Computed values

Formula; Symmetry; Case; Method; Remark; Result
RuPdSi₄; R3̄m; As at the Si position (10-fold site), dopant: As, 25%; GGA-PBEsol; -; electronic DOS in a window of about ±0.4 eV centered on the Fermi energy 0.367 states/eV per atom
Pd₂SiGe; P2₁; -; revPBE; doubtful: the average over energy may be far from the value at the Fermi level itself, and can even change the other way; electronic DOS in a window of about ±0.4 eV centered on the Fermi energy 0.336 states/eV per atom
SrLiSn; P6₃/mmc; -; GGA-PBE; -; electronic DOS in a window of about ±0.4 eV centered on the Fermi energy 0.218 states/eV per atom
Hf₃ZrSe₇Te; Cm; -; PBE+D3(BJ); -; electronic DOS in a window of about ±0.4 eV centered on the Fermi energy 0.147 states/eV per atom
TaNbW2S4Se4; P-6m2; -; r2SCAN+SOC; -; electronic DOS in a window of about ±0.4 eV centered on the Fermi energy 0.370 states/eV per atom
Ge₂SiC; R3m; Sb at the Si position, 1/7 substitution; DFT-LDA; -; electronic DOS in a window of about ±0.4 eV centered on the Fermi energy 0.189 states/eV per atom
Ti₂ZrNbSi₈; Cm; -; r2SCAN+rVV10; -; electronic DOS in a window of about ±0.4 eV centered on the Fermi energy 0.321 states/eV per atom
TiSnSe; P3m1; Cl at the Se position, 1/9 substitution; GGA-PBE; -; electronic DOS in a window of about ±0.4 eV centered on the Fermi energy 0.636 states/eV per atom
α-LaC₂; -; -; r²SCAN; -; electronic DOS in a window of about ±0.4 eV centered on the Fermi energy 0.325 states/eV per atom
Cu; Fm-3m; neutral Cu vacancy, 27-atom cell; r²SCAN; -; electronic DOS in a window of about ±0.4 eV centered on the Fermi energy 0.258 states/eV per atom
TaWS4; P-6m2; As substituting for S (next to 3 Ta), 1 in 16; rev-vdW-DF2; -; electronic DOS in a window of about ±0.4 eV centered on the Fermi energy 0.369 states/eV per atom
epsilon-FeSi-type NiSi; -; neutral interstitial N atom, calculated in a cell of 32 atoms; r²SCAN; -; electronic DOS in a window of about ±0.4 eV centered on the Fermi energy 0.308 states/eV per atom
TiW₃C₂N₂; P3m1; B at the C position (next to 6 W), 1/8 substitution; GGA-PBE; -; electronic DOS in a window of about ±0.4 eV centered on the Fermi energy 0.293 states/eV per atom
C40 NbSi2; P6222; -; revTPSS; -; electronic DOS in a window of about ±0.4 eV centered on the Fermi energy 0.321 states/eV per atom
Zr3WRu2Si3; Amm2; -; PW91; -; electronic DOS in a window of about ±0.4 eV centered on the Fermi energy 0.411 states/eV per atom
CsCl-type CoSi; Pm-3m; Ir substituting for Co, 1 in 16; rSCAN; -; "electronic DOS in a window of about ±0.4 eV centered on the Fermi energy 0.319 states/eV per atom; spin polarisation near the Fermi level -25.52 %; net magnetic moment of the simulation cell (spin only) 14.95 μ_B; highest spin moment of any atom 1.060 μ_B"
CGe4Si7; Cm; -; r2SCAN+rVV10; -; electronic DOS in a window of about ±0.4 eV centered on the Fermi energy 0.076 states/eV per atom
Zr₃Ti₃V₂C₄N₄; P2/m; -; revTPSS; -; electronic DOS in a window of about ±0.4 eV centered on the Fermi energy 0.400 states/eV per atom
WGeSi; I4mm; -; AM05; -; electronic DOS in a window of about ±0.4 eV centered on the Fermi energy 0.186 states/eV per atom
Hf₂TaNbC₄; C2/m; neutral vacancy on the Hf sublattice (site 1 of 3), calculated in a cell of 32 atoms; r²SCAN; -; electronic DOS in a window of about ±0.4 eV centered on the Fermi energy 0.212 states/eV per atom
TaMoS₂Se₂; P3m1; neutral S-on-Se antisite (next to 3 Ta), calculated in a cell of 24 atoms; PBE+D3(BJ); -; electronic DOS in a window of about ±0.4 eV centered on the Fermi energy 0.353 states/eV per atom
AuAg₃In₂; Pm; -; GGA-PBEsol; -; electronic DOS in a window of about ±0.4 eV centered on the Fermi energy 0.292 states/eV per atom
TiNbRu₄Al₂; R3̄m; neutral Ru-on-Al antisite, calculated in a cell of 32 atoms; GGA-PBEsol; -; electronic DOS in a window of about ±0.4 eV centered on the Fermi energy 0.417 states/eV per atom
V₆AlSb; Pm3̄; neutral vacancy on the Al sublattice, calculated in a cell of 32 atoms; GGA-PBE; -; "electronic DOS in a window of about ±0.4 eV centered on the Fermi energy 1.333 states/eV per atom; net magnetic moment of the simulation cell (spin only) 3.651 μ_B; highest spin moment of any atom 0.135 μ_B"
Ge₂SbAuTe₅; P3m1; Bi at the Ge position (site 1 of 2), 1/8 substitution; optB88-vdW; -; electronic DOS in a window of about ±0.4 eV centered on the Fermi energy 0.497 states/eV per atom
pyrite-type PtSb₂(1 1 1) surface; Pa3̄; 3.7 Å thin film; r²SCAN; doubtful: the cells may differ in a second way, such as a distortion that only some of them made, so their differences needn't come from the stated change; electronic DOS in a window of about ±0.4 eV centered on the Fermi energy 0.295 states/eV per atom
VTiSi₂; Cmmm; Hf at the vanadium position, 1/8 substitution; GGA-PBEsol; -; electronic DOS in a window of about ±0.4 eV centered on the Fermi energy 0.708 states/eV per atom
Si₅CGe₄; I4̄m2; -; GFN1-xTB (tight binding); -; "electronic DOS in a window of about ±0.4 eV centered on the Fermi energy 0.060 states/eV per atom; G_Hill 45.94 GPa; Hill Young's modulus EH 118.7 GPa; elastic stiffness c11 169.6 GPa; elastic stiffness c12 48.15 GPa; elastic stiffness c13 69.81 GPa"
Si₃C; P3m1; -; DFT-LDA; -; electronic DOS in a window of about ±0.4 eV centered on the Fermi energy 0.227 states/eV per atom
AuCu3-type YIn3; Pm-3m; -; GGA-PBEsol; doubtful; electronic DOS in a window of about ±0.4 eV centered on the Fermi energy 0.395 states/eV per atom
Cd4S3O; Pm-3m; -; GGA-PBEsol; doubtful; electronic DOS in a window of about ±0.4 eV centered on the Fermi energy 0.066 states/eV per atom
Al4HfZrC5; Cm; Si substituting for C (site 5 of 5), 1 in 15; DFT-LDA; -; electronic DOS in a window of about ±0.4 eV centered on the Fermi energy 0.181 states/eV per atom